{"formula": "Al7As4Sb3", "sg": "Imm2", "case": "neutral Al vacancy (site 1 of 4), 28-atom cell", "xc": "LAK", "remark": "doubtful: the moment doesn't fit the electron count, so bands are partly filled on this k-mesh", "total spin magnetic moment of the cell [Bohr magnetons]": 0.513, "maximum site-projected spin moment [Bohr magnetons]": 0.185}
{"formula": "rutile tin dioxide", "case": "Li-on-Sn substitution, 1 in 8", "xc": "r2SCAN+rVV10", "remark": "doubtful", "total spin magnetic moment of the cell [Bohr magnetons]": 3, "maximum site-projected spin moment [Bohr magnetons]": 0.408}
{"formula": "alpha-silver gallium oxide", "case": "vanadium-on-Ag substitution, 1 in 7", "xc": "SCAN+rVV10", "total spin magnetic moment of the cell [Bohr magnetons]": 2.074, "maximum site-projected spin moment [Bohr magnetons]": 1.930}
{"formula": "ZnCd3Mg2Se6", "sg": "No. 8", "case": "neutral missing Mg atom (site 1 of 2), 36-atom cell", "xc": "SCAN+rVV10", "remark": "doubtful: the moment doesn't fit the electron count, so bands are partly filled on this k-mesh", "total spin magnetic moment of the cell [Bohr magnetons]": 1.739, "maximum site-projected spin moment [Bohr magnetons]": 0.250}
{"formula": "ordered In0.125Al0.875As", "sg": "No. 25", "case": "neutral missing As atom (site 2 of 6), 32-atom cell", "xc": "r2SCAN", "remark": "doubtful", "total spin magnetic moment of the cell [Bohr magnetons]": 1}
{"formula": "ordered Cd0.25Zn0.75O", "sg": "No. 6", "case": "Cu-on-Cd substitution (site 2 of 2), 1 in 4", "xc": "PBEsol", "total spin magnetic moment of the cell [Bohr magnetons]": 1.019, "maximum site-projected spin moment [Bohr magnetons]": 0.558}
{"formula": "wurtzite CdSe", "sg": "P63mc", "case": "C substituting for Se, 1 in 18", "xc": "PBEsol", "remark": "doubtful: the moment doesn't fit the electron count, so bands are partly filled on this k-mesh", "total spin magnetic moment of the cell [Bohr magnetons]": 1.25, "maximum site-projected spin moment [Bohr magnetons]": 0.456}
{"formula": "V2SrP4O14", "sg": "No. 2", "case": "N-on-P substitution (site 1 of 2), 1 in 8", "xc": "r2SCAN", "total spin magnetic moment of the cell [Bohr magnetons]": 8, "maximum site-projected spin moment [Bohr magnetons]": 1.906}
{"formula": "PbCoO6At", "sg": "No. 149", "case": "neutral H in an interstitial position, 27-atom cell", "xc": "LDA", "remark": "doubtful: the moment doesn't fit the electron count, so bands are partly filled on this k-mesh", "total spin magnetic moment of the cell [Bohr magnetons]": 0.852, "maximum site-projected spin moment [Bohr magnetons]": 0.449}
{"formula": "ScZnCrO4", "sg": "Imma", "case": "neutral Zn-on-Cr antisite, 28-atom cell", "xc": "vdW-DF-C09", "remark": "doubtful: the moment doesn't fit the electron count, so bands are partly filled on this k-mesh", "total spin magnetic moment of the cell [Bohr magnetons]": 2.472, "maximum site-projected spin moment [Bohr magnetons]": 2.600}
{"formula": "wolframite indium tantalate", "case": "Co-on-Ta substitution, 1 in 4", "xc": "PBEsol", "total spin magnetic moment of the cell [Bohr magnetons]": 2, "maximum site-projected spin moment [Bohr magnetons]": 1.061}
{"formula": "NbCrBa2O6", "sg": "No. 225", "case": "Co-on-Cr substitution, 1 in 4", "xc": "mBEEF", "remark": "not the ground state", "total spin magnetic moment of the cell [Bohr magnetons]": 9, "maximum site-projected spin moment [Bohr magnetons]": 2.836}
{"formula": "FeNaSe2O8", "sg": "No. 12", "case": "F-on-O substitution (site 3 of 3), 1 in 24", "xc": "r2SCAN+rVV10", "total spin magnetic moment of the cell [Bohr magnetons]": 14, "maximum site-projected spin moment [Bohr magnetons]": 3.921}
{"formula": "MnY2Se4", "sg": "No. 141", "case": "Ga-on-Mn substitution, 1 in 4", "xc": "r2SCAN", "remark": "doubtful: the moment doesn't fit the electron count, so bands are partly filled on this k-mesh", "total spin magnetic moment of the cell [Bohr magnetons]": 14.89, "maximum site-projected spin moment [Bohr magnetons]": 4.493}
{"formula": "FeBa3O4", "sg": "No. 167", "case": "Ga-on-Fe substitution, 1 in 4", "xc": "AM05+U", "remark": "doubtful", "total spin magnetic moment of the cell [Bohr magnetons]": 12.99}
{"formula": "AmCl3 (americium(III) chloride)", "sg": "No. 176", "case": "neutral missing Am atom, 24-atom cell", "xc": "LDA", "total spin magnetic moment of the cell [Bohr magnetons]": 27, "maximum site-projected spin moment [Bohr magnetons]": 5.580}